First-principles data

crystal; space group; method; result
MoZnS₄; P2/c; r2SCAN+rVV10; mean nearest-neighbour (NN) distance of molybdenum for a coordination number of 6 2.391 Å
WMoZn₂S₈; P2; r2SCAN+rVV10; "mean nearest-neighbour (NN) distance of molybdenum for a coordination number of 6 2.393 Å; mean nearest-neighbour (NN) distance of tungsten for a coordination number of 6 2.385 Å"